With r2SCAN, we obtain for Mg4CdS5 (space group I-4m2) a ΔE(VB1–VB2) of 0.00 eV.
With r2SCAN+rVV10, we obtain for triclinic C9H8BrN3O (space group No. 2) a ΔE(VB1–VB2) of 0.00 eV.
With HSE06, we obtain for rhombohedral BiFeSc2O6 (space group No. 146) a calculated min. direct gap of 2.98 eV and a calculated band gap with SOC of 2.82 eV.
With r2SCAN+rVV10, we obtain for tetragonal In2GeTe4 (space group No. 82) an effective mass of holes in the a–b plane of 0.70 m₀ and a c-axis hole effective mass of 2.0 m₀.
With r2SCAN, we obtain for orthorhombic CaLaPdGa (space group No. 38) an elastic constant C44 of 14.4 GPa, an elastic constant C55 of 22.9 GPa and an elastic constant C66 of 19.1 GPa.
Calculations on HfCuGaAl (space group Pmmm) with r2SCAN yield a Cu quadrupolar coupling constant CQ (absolute value) of 15.6 MHz, a highest pure quadrupole resonance frequency of copper of 7.95 MHz, an electric field gradient (EFG) Vzz at gallium nuclei of 8.86 ×10²¹ V/m², a (Vxx − Vyy)/Vzz at the Ga site of 0.09, a Ga quadrupolar coupling constant CQ (absolute value) of 36.6 MHz and a highest pure quadrupole resonance frequency of gallium of 18.3 MHz.
With r2SCAN, we obtain for orthorhombic BaAgZn2 (space group No. 59) a DOS at EF of 0.51 per eV per atom.
With r2SCAN, we obtain for LaAu2Al3 (space group P6/mmm) an enthalpy of formation of -0.71 eV atom⁻¹.
With r2SCAN, we obtain for tetragonal CaAg6Sn2 (space group No. 123) an average QTAIM charge of Ca of 1.45 e, an average QTAIM charge of Ag of -0.13 e and an average QTAIM charge of Sn of -0.33 e.
With HSE06, we obtain for monoclinic CdIrBr6 (space group No. 12) a max abs(m) in Ir atomic spheres of 0.58 μ_B.
With r2SCAN, we obtain for monoclinic Ag6SeS2 (space group No. 12) a slope of Eg versus pressure of -76.9 meV/GPa, a calculated hydrostatic deformation potential of the gap (dE_g/dlnV) of 1.75 eV, a calculated logarithmic volume derivative of the minimum direct bandgap of 1.51 eV and a bulk modulus of 22.8 GPa.
Calculations on C11H14N2O6S (space group P21) with r2SCAN+rVV10 yield an average QTAIM charge of C of 0.40 e, an average QTAIM charge of H of 0.21 e, an average QTAIM charge of O of -1.29 e, an average QTAIM charge of N of -1.41 e and an average QTAIM charge of S of 3.22 e.